With r²SCAN, we obtain for Ag3SF (space group R3) a calculated minimum direct band gap of 0.88 eV.
With r²SCAN+rVV10, we obtain for C19H14NOPS (space group P-1) an electron effective mass at 13° from the b axis of 16 m_e, an electron effective mass at 9° from the normal to the ab plane of 20 m_e and an effective electron mass at 9° to the a direction of 33 m_e.